DFT results

## rhombohedral MgCaSe2 [R-3m]
SevenNet-l3i5 (machine-learned potential) results
G_VRH: 28.58 GPa
aggregate Young's modulus Y (VRH): 72.86 GPa
elastic constant C11: 89.90 GPa
elastic constant C12: 35.54 GPa
elastic constant C13: 34.16 GPa
elastic constant C33: 98.11 GPa

## rhombohedral TlBa2NaI6 [R3]
GGA-PBEsol results
G_VRH: 2.97 GPa
aggregate Young's modulus Y (VRH): 8.30 GPa
elastic constant C11: 18.75 GPa
elastic constant C12: 13.54 GPa
elastic constant C13: 11.72 GPa

## Ti4TaC4 [I4/m]
GFN1-xTB (tight binding) results
G_VRH: 132.9 GPa
aggregate Young's modulus Y (VRH): 338.2 GPa
elastic constant C11: 464.3 GPa
elastic constant C12: 142.0 GPa
elastic constant C13: 149.2 GPa
elastic constant C33: 421.9 GPa

## orthorhombic GaCo5 [Cmmm]
MACE-MPA-0 (machine-learned potential) results
G_VRH: 79.21 GPa
aggregate Young's modulus Y (VRH): 206.8 GPa
VRH Poisson's ratio: 0.305
polycrystalline longitudinal sound velocity: 5.657 km s⁻¹
vt (polycrystal): 2.994 km s⁻¹
Debye temperature ΘD from the average sound velocity: 442.6 K